compound; case; functional; integrated spin magnetization in the atom's Voronoi volume [electrons]
silicon; Ga_Si-Ga_Si complex, charge -1, spin 1/2, about D3d symmetry, nucleus: Si with 3 Si at 2.34 to 2.36 Å and 1 Ga at 2.38 Å, 2.38 Å from the atom with the most spin, mean of 6 alike; DD-PBE0 on HSE06 geometries; 0.028